Computed values

TaIr2, (010) film, about 12 Å thick, with Au for the outermost Ir by DFT (PBEsol) => WF 4.79 eV
YPt5Al2 [I4/mmm], (1 0 0) facet, 4.1 Å thick film by optB88-vdW => WF 4.53 eV